Computed values

1. Tl2TeCl6 (space group Fm-3m), -2% uniaxial strain along [001]: DFT-PBEsol CBM effective mass 0.43 m0
2. GaIn5Se6, freestanding sheet, -0.75% in-plane biaxial strain: DFT-PBEsol CBM effective mass 0.17 m0